optB88-vdW//r2SCAN+rVV10 gives WCl5 adsorbed on a full inhibitor layer of acetic acid (bound by AcOH + OH* → C2H3O2* + H2O; 3.4 per nm²) on amorphous SiO2 with 4.1×10¹⁴ OH/cm² (supercell area of 1.45 nm²) (remark: not checked against measurements; one patch of a glass that a learned potential made; the slab has a lower form) an adsorption energy for molecular (undissociated) adsorption, negative if favorable of -1.33 eV.